Simulation summary

- Zr2Se3 (R-3): r²SCAN with the coupling to phonons Sommerfeld coefficient γ in r2SCAN 7.14 mJ/(mol K²)
- NdZnSi (P-6m2): r²SCAN with the coupling to phonons Sommerfeld coefficient γ in r2SCAN 4.87 mJ/(mol K²)
- ScZr2N3 (P63mc): r²SCAN with the coupling to phonons Sommerfeld coefficient γ in r2SCAN 2.30 mJ/(mol K²)
- Be4Si2C5 (P-3m1): r²SCAN with the coupling to phonons Sommerfeld coefficient γ in r2SCAN 9.15 mJ/(mol K²)